compound & symmetry & theory & remark & result \\
\hline
La3CoSb4Te2 & P4/nmm, #129 & r2SCAN & the magnetic order is undecided & maximum magnetic moment on an individual atom 1.32 μB; saturation magnetisation μ_0M_s 0.05 T; Fermi-level spin polarization magnitude 19 %; min(E_non-FM) − EFM 0.0 meV per magnetic atom \\
MnTiO4 & I41md & r2SCAN+U & - & maximum magnetic moment on an individual atom 2.57 μB; saturation magnetisation μ_0M_s 0.00 T; min(E_non-FM) − EFM -3 meV per magnetic atom \\